Compound & Case & Functional & Remark & Log10 of the uptake rate on W(110) over that on Si3N4 (150 °C) & Log10 of the uptake rate on W(110) over that on Si3N4 (250 °C) & Log10 of the uptake rate on W(110) over that on Si3N4 (350 °C) \\
\hline
uncovered W(110) vs. NH2/NH-terminated amorphous Si3N4 (4.3 and 4.3 per nm² respectively) & initial uptake of tetraisopropoxohafnium after the inhibitor acetic acid (100 Pa; a layer with a one-molecule gap in each cell wherever it stays), precursor at 10 Pa & transition-state theory on rev-vdW-DF2//r2SCAN+rVV10 (no better than guessing on published processes) & this method missed its lab check on sticking probabilities; first steps on ideal surfaces, not a film's selectivity; one patch of a glass that a learned potential made; the slab has a lower form; this approach missed its lab check on selectivity; uptake on W(110) is rough & -21.7 & -17.6 & -14.8 \\